Simulation summary

Compound & Space group & Case & Theory & Remark & Result \\
\hline
surface decomposition of SiHI$_{3}$* to SiHI$_{2}$* + I* on the Si termination of Mo$_{5}$Si$_{3}$(110) & - & - & harmonic transition-state theory on RPBE//rev-vdW-DF2 & it probably has a faster way to split; DFT didn't follow the whole path & log₁₀(k_−1/s⁻¹), reverse step, per site with θ = 1 for each reacting adsorbate, T = 300 °C -7.7; base-10 logarithm of the reactive sticking coefficient at 300 °C -10.4 \\
H$_{3}$O⁺-promoted hydrolysis of the Si–N bond of the Si3N4 model cluster Si(NH$_{2}$)$_{2}$(OH)-NHSiH$_{3}$ in water & - & 2 additional explicit water molecules, 1 M etchant, associative mechanism & B3LYP-D4/C-PCM & this method missed its lab check; probably overstates the barrier, as another protonated group would leave first; ωB97M-V's Si-N barriers are far below those from measured etch rates & G(top) − G(bottom) at 25 °C for the two points that set the ωB97M-V barrier 67.5 kJ mol⁻¹ \\
hexagonal Ti$_{2}$AlC & #194 & Y atom occupying an Al lattice site & RPBE on r2SCAN geometries & not checked against measurements & solution energy of Y relative to bulk Y and bulk Al 1.58 eV \\
reaction Ir(MeCp)(chd)* → Ir(cyclo[CH2CHCHCHCHCH])(MeCp)* + H* on Ir(211) & - & chd: 1,3-cyclohexadiene & rev-vdW-DF2 & this method missed its lab check; an adsorbate's ring lies on the surface, and has nearly left its metal; DFT didn't follow the whole path & energy barrier for the surface reaction from the adsorbed initial state 0.96 eV \\
gaseous Ni(EtCp)F & - & name: (ethylcyclopentadienyl)fluoronickel & binary-encounter-Bethe (BEB) theory on G0W0 levels//ωB97X-D3(BJ) & not checked against measurements & peak electron-impact TICS 20.7 Å²; electron energy at the peak of the ionisation cross section 88 eV \\
monoclinic gallium oxide & - & Mo atom occupying a Ga lattice site, charge +1, spin 1, on the Ga site with 6 O at a mean 2.00 Å, about C1 symmetry, nucleus: Mo with 6 O at 1.94 to 2.11 Å, part of the defect and with the most spin & r2SCAN on HSE06 geometries & transition-metal guests' couplings missed their lab check; the orbital term is left out, and may be large & A$_{iso}$(⁹⁵Mo) 78.7 MHz; molybdenum-95 axial hyperfine coupling b (A∥ = a + 2b) -15.1 MHz \\
amorphous oxide of In and Zn in the atomic ratio 1:1 & - & Zn atom (bonded to 4 O; 2.66 Å from the defect) at interstitial H (charge -1; as a hydroxyl; nearest metals Zn at 2.5 Å, Zn at 2.6 Å, Zn at 2.7 Å, In at 2.9 Å and Zn at 3.2 Å) & DFT-r2SCAN & such values missed their lab check; a learned potential made the glass; it may ionize in a larger cell; metals trap two of the electrons, and in HSE06 such forms are almost never as stable as charge +1; the sign means little, as η is near 1 & ⁶⁷Zn quadrupolar coupling constant C_Q 14.6 MHz; η (EFG) 0.95 \\
[Pt(CH$_{3}$N$_{5}$)(OH)(H$_{2}$O)$_{2}$]⁺(aq) + CH$_{2}$N$_{5}$⁻(aq) ⇌ [Pt(CH$_{2}$N$_{5}$)$_{2}$(H$_{2}$O)$_{2}$](aq) + H$_{2}$O & - & ligand, in any protonation state: 5-aminotetrazolate & ωB97M-V/SMD//B3LYP-D4 with no outer waters & this method missed its lab check; the method's mean absolute error on like measurements is 9.3 log units & log10 of the stability constant at 25 °C 12.9; standard Gibbs free energy of reaction at 25 °C -73.7 kJ mol⁻¹ \\
amorphous oxide of Ga and Zn in the atomic ratio 5:1 & - & O atom (bonded to 2 Ga and 1 Zn; 3.37 Å from the defect) at interstitial H (charge -1; as a hydroxyl; nearest metals Ga at 2.4 Å, Ga at 2.5 Å, Zn at 2.8 Å, Ga at 2.9 Å and Ga at 3.0 Å) & DFT-r2SCAN & such values missed their lab check; a learned potential made the glass; metals trap two of the electrons; includes a lasting rearrangement of the glass & ¹⁷O quadrupolar coupling constant C_Q 5.82 MHz; η (EFG) 0.45 \\
ZB gallium arsenide & - & W atom occupying a Ga lattice site, charge +1, spin 1, about Td symmetry, nucleus: As with 4 Ga at 2.45 to 2.46 Å, 6.18 Å from the atom with the most spin, mean of 12 alike & DFT-HSE06 & - & C$_{Q}$(⁷⁵As) 12.4 MHz; quadrupole asymmetry parameter 0.01; local spin population from Voronoi analysis 0.002 electrons \\
baddeleyite-type hafnium oxide & - & Cu interstitial defect adjacent to an In atom occupying a Hf lattice site, charge +2, atom: In with 7 O at 2.11 to 2.34 Å and 1 Cu at 2.56 Å, part of the defect & HSE06 ΔSCF on r2SCAN geometries & such values missed their lab check, which had only other elements & In 3d XPS chemical shift vs. In on the Hf site (q = -1) 0.97 eV \\
amorphous oxide of In and Ga in the atomic ratio 1:2 & - & O atom (bonded to 3 Ga; 3.76 Å from the defect) at interstitial H (charge -1; as H on metal; nearest metals In at 1.8 Å, In at 2.0 Å, Ga at 2.7 Å, Ga at 2.9 Å and Ga at 3.0 Å) & DFT-r2SCAN & not checked against measurements; a learned potential made the glass; usually not the lowest form at this charge; without the cell's charged background, about 0.2 eV higher per unit of positive charge; with the core hole its sign may differ & O 1s BE shift (initial state only) vs. mean O BE of the defect-free film -0.12 eV; initial-state ΔBE(O 1s) vs. the same atom without the defect -0.05 eV \\